We ran r2SCAN on monoclinic Hf4MgN2S4 [P2/m, no. 10] and found that its atomic volume is 16.3 Å^3/atom.